Computed values

BaCuGe3 (I4mm)
functional: hybrid DFT (HSE06)
atomic volume: 21.3 Å³/atom

ZnV2Te4 (C2/m)
functional: DFT (PBEsol)
remark: without LO-TO splitting
highest Γ-point phonon frequency: 248 cm-1

Co2Fe (C2/c)
functional: hybrid DFT (HSE06)
net magnetic moment μ: 2.34 μ_B/atom

InGaPSb (P21/m), cell parameters taken from InAlPSb
functional: DFT (PBEsol)
electronic DOS in a window of about ±0.2 eV centered on the Fermi energy: 0.338 states/eV per atom